Computed values

Calculations on the initial uptake of methoxo(methyl)bis(methylcyclopentadienyl)hafnium after the inhibitor 3-hexyne (100 Pa; a full layer wherever it stays) on bare Cu(111) versus amorphous SiO2 with 4.1 OH per nm² (precursor at 10 Pa) with transition-state theory on rev-vdW-DF2//r2SCAN+rVV10 (no better than guessing on published processes) (remark: this method missed its lab check on sticking probabilities; first steps on ideal surfaces, not a film's selectivity; one patch of a glass that a learned potential made; the reference surface relaxed to a lower form; the slab has a lower form; this approach missed its lab check on selectivity; uptake on Cu(111) is rough) yield a base-10 logarithm of the uptake rate on Cu(111) relative to SiO2 at 250 °C of -27.7.